Simulation summary

According to HSE06 on r²SCAN geometries, an O atom (bonded to 2 In, 1 Ga and 1 Zn; 3.71 Å from the defect) at interstitial H (charge -1; as H on metal; nearest metals In at 1.9 Å, Zn at 1.9 Å, Zn at 2.5 Å, In at 3.2 Å and In at 3.3 Å) in amorphous InGaZnO₄ generated with a cooling rate of 3 K/ps (remark: such values missed their lab check; a learned potential made the glass; usually not the lowest form at this charge; includes a lasting rearrangement of the glass) has a C_Q (e²qQ/h) of ¹⁷O of -1.59 MHz.

According to LAK on r²SCAN geometries, an O atom (bonded to 2 In and 1 Ga; 3.78 Å from the defect) at an O vacancy holding two H (charge +2; as one H on metal and a hydroxyl; the missing O was bonded to 3 In and 1 Zn; nearest metals In at 1.9 Å, In at 2.3 Å, Zn at 2.6 Å, In at 2.8 Å and In at 3.4 Å) in amorphous phase of In-Ga-Zn-O with 10:1:1 cation stoichiometry (remark: such values missed their lab check; a learned potential made the glass) has a C_Q (e²qQ/h) of ¹⁷O of 4.38 MHz.

At the r2SCAN level, an O atom (bonded to 1 In and 2 Zn; 3.97 Å from the defect) at interstitial H (charge +1; as a hydroxyl; nearest metals Zn at 2.4 Å, Zn at 2.6 Å, Zn at 2.9 Å, In at 2.9 Å and In at 3.4 Å) in amorphous In-Ga-Zn oxide (In:Ga:Zn = 1:1:2) (remark: such values missed their lab check; a learned potential made the glass) shows a C_Q (e²qQ/h) of ¹⁷O of 4.98 MHz and an electric field gradient asymmetry parameter of 0.60.